{"compound": "the gas-phase reaction Hf(N(CH3)2)3Cp → Hf(CH3NCH2)(N(CH3)2)Cp + HN(CH3)2", "method": "RPBE//PBE0-D3(BJ)", "remark": "not checked against measurements", "298 K enthalpy of reaction [kJ mol⁻¹]": 156.1}
{"compound": "gas-phase reaction Y(MeCp)3 + H2O → Y(MeCp)2(OH) + MeCpH", "method": "PBE0-D3(BJ)", "remark": "not checked against measurements", "molar enthalpy of reaction, Δ_rH_m, at 298 K [kJ mol⁻¹]": 19.1, "reaction entropy at 298 K and 1 bar [J/(mol K)]": 71}
{"compound": "gas-phase reaction Zr(CH3O)(MeCp)2(CH3) → Zr(HCHO)(MeCp)2 + CH4", "method": "r²SCAN-D4//PBE0-D3(BJ)", "remark": "not checked against measurements", "298 K enthalpy of reaction [kJ mol⁻¹]": 77.4}
{"compound": "gas-phase reaction Si(NCO)4 + NH3 → Si(NCO)3(NH2) + HNCO", "method": "PBE0-D3(BJ)", "remark": "not checked against measurements", "molar enthalpy of reaction, Δ_rH_m, at 298 K [kJ mol⁻¹]": 23.6, "reaction entropy at 298 K and 1 bar [J/(mol K)]": 31}
{"compound": "the gas-phase reaction MoO2I2 → MoOI2 + O", "method": "rev-vdW-DF2//PBE0-D3(BJ)", "remark": "not checked against measurements", "298 K enthalpy of reaction [kJ mol⁻¹]": 670.6}
{"compound": "the gas-phase reaction Si(CH3)3(N(CH3)2) + cyclo[CH2SiH2CH2SiH2] → Si(CH3)3(CH2SiH2CH2SiH2N(CH3)2)", "system": "second reactant: a molecular model of a carbosilane ring of two Si; surface modeled: a low-k organosilicate", "method": "PW6B95-D3(BJ)//ωB97X-D3(BJ)", "remark": "not checked against measurements", "H(products) − H(reactants) at 298 K [kJ mol⁻¹]": -89.7}
{"compound": "the gas-phase reaction Al(CH3CH(CH2)CH3)2(Me-amd) → Al(CH3CH(CH2)CH3)(Me-amd)(CH2) + CH3CHCH3", "system": "Me-amd: N,N'-dimethylacetamidinate", "method": "r²SCAN-D4//PBE0-D3(BJ)", "remark": "not checked against measurements", "298 K enthalpy of reaction [kJ mol⁻¹]": 303.0}
{"compound": "gas-phase reaction tmeda → CH3N(CH3)CH2CH2 + N(CH3)2", "system": "tmeda: tetramethylethylenediamine", "method": "optB88-vdW//PBE0-D3(BJ)", "remark": "not checked against measurements", "298 K enthalpy of reaction [kJ mol⁻¹]": 305.9}
{"compound": "the gas-phase addition MoOCl4 + N2H4 → Mo(NH2NH)(OH)Cl4", "method": "CCSD(T)//ωB97X-D3(BJ)", "remark": "not checked against measurements", "H(products) − H(reactants) at 298 K [kJ mol⁻¹]": -20.4}
{"compound": "the gas-phase reaction BiH2(NEt2) → BiH + HNEt2", "method": "ωB97M(2)//PBE0-D3(BJ)", "remark": "not checked against measurements; spin-orbit coupling is treated only roughly", "molar enthalpy of reaction, Δ_rH_m, at 298 K [kJ mol⁻¹]": -23.4}
{"compound": "gas-phase reaction WO2Cl2 + SiH4 → WO2HCl + SiH3Cl", "method": "CCSD(T)//PBE0-D3(BJ)", "remark": "not checked against measurements", "molar enthalpy of reaction, Δ_rH_m, at 298 K [kJ mol⁻¹]": 43.1}
{"compound": "gas-phase abstraction Ir(MeCp)(cod) + OH → Ir(cyclo[CH2CH2CHCHCH2CHCHCH])(MeCp) + H2O", "system": "cod: 1,5-cyclooctadiene", "method": "ωB97M-V//ωB97X-D3(BJ)", "remark": "this method missed its lab check on transition metals' reaction enthalpies", "H(products) − H(reactants) at 298 K [kJ mol⁻¹]": -105.3, "Gibbs free energy of reaction at 100 °C and 1 bar [kJ mol⁻¹]": -111.6, "Gibbs free energy of reaction at 200 °C and 1 bar [kJ mol⁻¹]": -113.4, "Gibbs free energy of reaction at 300 °C and 1 bar [kJ mol⁻¹]": -115.3, "Gibbs free energy of reaction at 400 °C and 1 bar [kJ mol⁻¹]": -117.3}